DFT results

## La2In2Si3Ge (P3m1)
PBEsol results
DOS within ~0.4 eV of EF: 0.394 states/eV per atom
GH: 30.72 GPa
E_VRH: 80.36 GPa
maximum zone-centre phonon frequency ω_max of the modelled cell: 302.6 cm^-1
mixing enthalpy with respect to P-3m1 LaInSi2 and P-3m1 LaInGe2: 19.76 meV/atom
Poisson's ratio (Hill): 0.308

## Mn6GaSn2Si3 (Cmmm), at 4 gigapascals
r2SCAN results
DOS within ~0.4 eV of EF: 0.747 states/eV per atom
spin polarization P close to the Fermi level: -38.28 %
highest spin magnetic moment among all atomic sites: 1.968 Bohr magnetons

## Si11C (P3m1)
LDA results
DOS within ~0.4 eV of EF: 0.086 states/eV per atom

## NiCu4 (C2/m)
HISS results
DOS within ~0.4 eV of EF: 0.292 states/eV per atom

## Sc4TiVNi6 (C2/m), at 10 gigapascals
optB86b-vdW results
DOS within ~0.4 eV of EF: 0.863 states/eV per atom

## HfPt2 (Fmmm)
LDA results
DOS within ~0.4 eV of EF: 0.642 states/eV per atom

## ZrCuSi (P-6m2)
rev-vdW-DF2 results
DOS within ~0.4 eV of EF: 0.577 states/eV per atom

## L12 HfPt3 (Pm-3m)
r2SCAN results
DOS within ~0.4 eV of EF: 0.098 states/eV per atom
maximum zone-centre phonon frequency ω_max of the modelled cell: 189.1 cm^-1

## Sc2ZrTiCu8 (I4/mmm)
HSEsol results
DOS within ~0.4 eV of EF: 0.249 states/eV per atom
spin polarization P close to the Fermi level: -4.48 %
highest spin magnetic moment among all atomic sites: 0.797 Bohr magnetons

## La3YRh4 (Cm)
PBEsol results
DOS within ~0.4 eV of EF: 0.488 states/eV per atom
GH: 22.29 GPa
E_VRH: 61.77 GPa
maximum zone-centre phonon frequency ω_max of the modelled cell: 152.2 cm^-1
mixing enthalpy with respect to Cmcm LaRh and Cmcm YRh: 5.003 meV/atom
Poisson's ratio (Hill): 0.386

## Os2AlInO8 (P-1)
LDA results
DOS within ~0.4 eV of EF: 0.538 states/eV per atom
spin polarization P close to the Fermi level: -2.27 %
highest spin magnetic moment among all atomic sites: 0.267 Bohr magnetons

## Ca2Zn4AlGa3 (C222)
PBEsol results
DOS within ~0.4 eV of EF: 0.345 states/eV per atom
maximum zone-centre phonon frequency ω_max of the modelled cell: 268.5 cm^-1
mixing enthalpy with respect to I4/mmm CaZn2Al2 and I4/mmm CaZn2Ga2: -1.445 meV/atom

## α-SnO (P4/nmm)
LDA results
DOS within ~0.4 eV of EF: 0.072 states/eV per atom

## Sn2S2SeTe (Pm)
optB88-vdW results
DOS within ~0.4 eV of EF: 0.180 states/eV per atom

## FeCoNi4 (Pmm2)
rev-vdW-DF2 results
DOS within ~0.4 eV of EF: 1.177 states/eV per atom
spin polarization P close to the Fermi level: -55.93 %
highest spin magnetic moment among all atomic sites: 2.613 Bohr magnetons

## YGe (P21/m)
vdW-DF2 results
DOS within ~0.4 eV of EF: 0.594 states/eV per atom

## Y3Lu5O4 (C2)
r2SCAN+D3(BJ)-ATM results
DOS within ~0.4 eV of EF: 0.529 states/eV per atom

## WTlOBr4 (C2/m)
r2SCAN+rVV10 results
DOS within ~0.4 eV of EF: 0.570 states/eV per atom

## TaMnIrRh (Pmmm)
PBEsol results
DOS within ~0.4 eV of EF: 0.784 states/eV per atom
spin polarization P close to the Fermi level: -25.78 %
maximum zone-centre phonon frequency ω_max of the modelled cell: 245.6 cm^-1
highest spin magnetic moment among all atomic sites: 2.200 Bohr magnetons
mixing enthalpy with respect to P4/mmm TaMnIr2 and P4/mmm TaMnRh2: -2.954 meV/atom

## Ta2Nb4MoW5 (Cm)
PBEsol results
DOS within ~0.4 eV of EF: 0.730 states/eV per atom
maximum zone-centre phonon frequency ω_max of the modelled cell: 271.3 cm^-1
mixing enthalpy with respect to P2/m TaNb2Mo3 and P2/m TaNb2W3: -0.394 meV/atom

## Hf2NbSe6 (R-3)
rev-vdW-DF2 results
DOS within ~0.4 eV of EF: 0.461 states/eV per atom

## ZrV5Ga2N2 (Amm2)
optPBE-vdW results
DOS within ~0.4 eV of EF: 0.847 states/eV per atom
mixing enthalpy with respect to Cmcm Zr3GaN and Cmcm V3GaN: 49.37 meV/atom

## Ca3As2P (P-62m)
PBEsol results
DOS within ~0.4 eV of EF: 0.114 states/eV per atom
GH: 33.09 GPa
E_VRH: 82.18 GPa
elastic modulus C11: 96.09 GPa
elastic modulus C12: 37.56 GPa
elastic modulus C13: 26.92 GPa

## Y3As2Se (C2/m)
PBEsol results
DOS within ~0.4 eV of EF: 0.280 states/eV per atom
maximum zone-centre phonon frequency ω_max of the modelled cell: 214.1 cm^-1